Computed values

[RPBE] Pt2TeSSe2, sheet (remark: doubtful: it includes the strain energy of another functional's geometry): alloy formation energy referenced to the corresponding PtSSe and PtTeSe sheets = -8.027 meV per atom